1. Sn2S3, neutral Sn vacancy (6-fold site) in a sheet, 30-atom cell: TPSS (remark: doubtful) ionization energy 5.87 eV
2. tetragonal MgHg₂MnTe₄ (P-4m2): PBEsol+DMFT largest lasting moment of a d shell in the paramagnet 4.818 μB, largest instantaneous moment of a d shell 4.838 μB
3. orthorhombic Sc₆Ru₅ (Immm): r2SCAN+SOC formation energy -0.52 eV/atom
4. monoclinic FeCr₂Se₄(010) slab (C2/m), 7.2 Å thick: HSE12 net magnetic moment 1.43 μB/atom
5. tetragonal SrCa₂Au₃(101) slab (P4/mmm), 3.4 Å thick: GGA-PBEsol density of states within about 0.2 eV of the Fermi level 0.678 states/eV per atom
6. MgPd5Ag4 (P4/mmm), (101) surface, 6.2 Å film: HSE computed band gap 0.00 eV
7. orthorhombic PtNi₃Zn₄ (Pmmm), neutral nickel vacancy (next to 2 Ni, 2 Pt and 8 Zn), calculated in a cell of 32 atoms: GGA-PBEsol (remark: doubtful: the average over energy may be far from the value at the Fermi level itself, and can even change the other way) density of states within about 0.4 eV of the Fermi level 0.361 states/eV per atom
8. cubic RuPd₇ (Fm-3m), neutral ruthenium vacancy, calculated in a cell of 32 atoms: HLE17 density of states within about 0.4 eV of the Fermi level 1.657 states/eV per atom
9. TaGaOCl4 (C2), sheet, 1 layer: rVV10 cleavage energy 0.27 J/m2
10. MgTi₂O₄ spinel (Fd-3m), nickel dopant on a titanium site, dopant: Ni, 25%: r²SCAN (remark: doubtful) density of states within about 0.4 eV of the Fermi level 0.263 states/eV per atom, spin polarisation near the Fermi level 70.30 %, net spin moment of the cell 4 μB
11. LuHCl, sheet: GGA-PBEsol work function 3.31 eV
12. CdSiSb2 (I-42d): r²SCAN computed widest gap near the Fermi level 0.527 eV, computed gap between filled and empty levels 0.527 eV
13. Hf2Ta3Nb2C7 (R-3m), Mn substituting for Nb, 25% Mn: r2SCAN+rVV10 density of states within about 0.4 eV of the Fermi level 0.274 states/eV per atom, spin polarisation near the Fermi level -1.96 %, net spin moment of the cell 2.507 μB, largest spin moment on one atom 2.622 μB
14. Ru3Pt2Ni (Cm), (010) surface, 5.4 Å film: GGA-PBEsol (remark: doubtful) work function 4.89 eV
15. RuIrCo3 (Imm2), (010) surface, 3.5 Å film: HSE (remark: doubtful: it includes the strain energy of another functional's geometry) surface energy 2.06 J/m2
16. YAgSn, (10-10) film, roughly 8 Å in thickness, outermost Ag sites occupied by Au: DFT-LDA density of states within about 0.2 eV of the Fermi level 0.632 states/eV per atom